Simulation summary

| Crystal | Symmetry | Case | Theory | Result |
|---|---|---|---|---|
| C4H4N6Te5 | P21/c | - | MS-B86bl | calculated smallest direct gap 0.779 eV |
| LiBa4Nb3O12 | Im-3m | - | evGW@r2SCAN | calculated smallest direct gap 4.817 eV; median energy of the optical transitions 10.32 eV |
| K3AlF6 | Fm-3m | - | evGW@r2SCAN | calculated smallest direct gap 11.86 eV |
| C$_{6}$H$_{18}$SSi$_{2}$ | C2/c | at 4 GPa | HSE06+D3 | calculated smallest direct gap 6.464 eV |